First-principles data

We ran GGA-PBE on monoclinic Zr<sub>3</sub>Si<sub>3</sub>N<sub>8</sub> [Pm, monoclinic] (using the Ge<sub>3</sub>Si<sub>3</sub>N<sub>8</sub> cell parameters) and found that its directionally averaged hole effective mass (harmonic mean) is 0.760 m0. We ran vdW-DF-cx on monoclinic SnCuNiCo [P2<sub>1</sub>/m, monoclinic] (+1.5% uniaxial deformation along [001], cell otherwise fixed) and found that its net spin moment is 0.32 μB per atom. We ran HSE03 on hexagonal MoTiTe<sub>4</sub> [P-6m2, hexagonal] and found that its calculated E<sub>gap</sub> is 0.00 eV. When rhombohedral Zn<sub>2</sub>RbBO<sub>3</sub>H<sub>2</sub> [R32, rhombohedral] is calculated with HSE06@PBE, the calculated minimum direct band gap is 5.855 eV. We ran GGA-PBE on tetragonal AlRuCe<sub>2</sub>O<sub>6</sub> [P4/mmm, tetragonal] (remark: doubtful: it includes the strain energy of another functional's geometry) and found that its ΔE<sub>f</sub> is -2.54 eV/atom. When wurtzite SiGe [P63mc] (+3.6% biaxial strain in the (0001) plane) is calculated with Tersoff (force field), the mean atomic volume is 22.5 Å^3/atom. When tetragonal TiSnPb<sub>2</sub>O<sub>6</sub> [P4mm, tetragonal] is calculated with AM05, the effective mass of electrons is 0.51 m0. When NbWSSe3 [P3m1] is calculated with r²SCAN, the mean density of states in a window of roughly ±0.4 eV centred on E<sub>F</sub> is 0.396 states/eV per atom.